We ran HSE06 on GdDyH₂Br₄ [No. 187] (remark: 4f levels left out) and found that its calculated E_g (direct) is 4.60 eV. When C₆H₇ClO₄S [No. 19] is calculated with HSE06, the calculated E_g (direct) is 5.52 eV and the calculated SOC-corrected band gap is 5.45 eV. When CuPO₄ [No. 15] is calculated with HSE06, the calculated E_g (direct) is 2.24 eV and the calculated SOC-corrected band gap is 2.24 eV. We ran r2SCAN+rVV10 on C₁₂H₉Br₂IN₂Zn [No. 2] and found that its calculated E_g (direct) is 1.96 eV and its calculated SOC-corrected band gap is 1.89 eV. We ran r2SCAN+rVV10 on Ca3BiP [P4/mbm] and found that its calculated E_g (direct) is 0.81 eV and its calculated SOC-corrected band gap is 0.50 eV. We ran HSE06 on Rb₂HgAuCl₆ [No. 12] and found that its calculated E_g (direct) is 1.49 eV. We ran r2SCAN+rVV10 on Tl₅BiSe₄ [No. 12] and found that its calculated E_g (direct) is 0.77 eV and its calculated SOC-corrected band gap is 0.31 eV. We ran GW (G0W0@r2SCAN) on Mg₄MnS₅ [No. 12] and found that its calculated E_g (direct) is 4.08 eV, its calculated SOC-corrected band gap is 3.96 eV, its Z_VBM is 0.76 and its quasiparticle renormalization factor Z at the CBM is 0.81. When Tc(SeO3)2 [P21/c] is calculated with HSE06, the calculated E_g (direct) is 3.07 eV. When La₂NiGaO₆ [No. 12] is calculated with HSE06, the calculated E_g (direct) is 2.11 eV. We ran HSE06 on SrTm₂O₄ [No. 62] (remark: 4f levels left out) and found that its calculated E_g (direct) is 5.39 eV. When C₁₁H₁₁F₂NO₃ [No. 4] is calculated with HSE06, the calculated E_g (direct) is 4.93 eV and the calculated SOC-corrected band gap is 4.93 eV.